## In3Ga5P2Sb6 (space group Pmm2)
hybrid DFT (HSE06) results
calculated widest gap near the Fermi level: 0.396 eV
calculated gap between filled and empty levels: 0.396 eV

## S4O15I2 (space group P1)
HSE06+D3(BJ) results
calculated widest gap near the Fermi level: 3.912 eV
calculated gap between filled and empty levels: 3.912 eV

## wurtzite aluminum nitride (space group P6_3mc), substitutional Nb impurity at the Al site, 1 in 24
r2SCAN50 results
remark: doubtful
calculated widest gap near the Fermi level: 5.464 eV
observed: undoped AlN (P63mc): band gap = 6.28 eV

## Cd3Zn5S2Te6 (space group Cm)
GW (G0W0 from r2SCAN) results
calculated widest gap near the Fermi level: 1.245 eV
calculated gap between filled and empty levels: 1.245 eV

## silica (space group C2/c), substitutional Ir impurity at the Si site (site 2 of 2), 1 in 18
DD-RSH-CAM results
calculated widest gap near the Fermi level: 5.807 eV
calculated gap between filled and empty levels: 5.807 eV
net spin moment of the cell: 1 μB
largest spin moment on one atom: 0.475 μB
observed: undoped SiO2 (phase not stated): band gap = 9.0 eV (300 K)

## Ga6AsSb5 (space group C2)
DFT (r2SCAN) results
calculated widest gap near the Fermi level: 0.377 eV
calculated gap between filled and empty levels: 0.377 eV

## pyrite-type N2Si
GW (G0W0 from HSE06) results
calculated widest gap near the Fermi level: 7.382 eV
calculated gap between filled and empty levels: 7.382 eV

## CoNa3O2 (space group P4_2/mnm), substitutional Li impurity at the Na site (11-fold site), 1 in 24
hybrid DFT (HSE06) results
calculated widest gap near the Fermi level: 2.377 eV
calculated gap between filled and empty levels: 2.377 eV
net spin moment of the cell: 16 μB
largest spin moment on one atom: 1.883 μB

## Ge3Si (space group P2_1/m)
hybrid DFT (HSE06) results
calculated widest gap near the Fermi level: 0.667 eV
calculated gap between filled and empty levels: 0.667 eV

## AgCs2F6Tl (space group Fm-3m), substitutional In impurity at the Tl site, 1 in 4
DFT (r2SCAN) results
calculated widest gap near the Fermi level: 1.359 eV
calculated gap between filled and empty levels: 1.174 eV

## Ag2GeMgTe4 (space group I-42m), neutral Mg on the Ag site, 32-atom cell
DFT-PBEsol results
calculated widest gap near the Fermi level: 0.371 eV
calculated gap between filled and empty levels: 0.000 eV

## Bi2Ge2Te5 (space group R3m)
hybrid DFT (HSE06) results
calculated widest gap near the Fermi level: 0.445 eV
calculated gap between filled and empty levels: 0.445 eV

## CGe11 (space group C2)
GFN1-xTB (tight binding) results
calculated widest gap near the Fermi level: 0.320 eV
calculated gap between filled and empty levels: 0.320 eV

## Hf2N4Zr (space group Cmcm), neutral Hf on the Zr site, 42-atom cell
hybrid DFT (HSE06) results
calculated widest gap near the Fermi level: 0.729 eV
calculated gap between filled and empty levels: 0.729 eV

## GaNbO4 (space group C2/m), Zn substituting for Ga, 25% Zn
DD-r2SCANH results
calculated widest gap near the Fermi level: 3.213 eV
calculated gap between filled and empty levels: 2.828 eV
net spin moment of the cell: 1 μB
largest spin moment on one atom: 0.792 μB

## In3N8Sc4Y (space group P2/m), neutral Sc-site vacancy (site 2 of 2), 32-atom cell
hybrid DFT (HSE06) results
calculated widest gap near the Fermi level: 1.547 eV
calculated gap between filled and empty levels: 0.000 eV
largest spin moment on one atom: 0.398 μB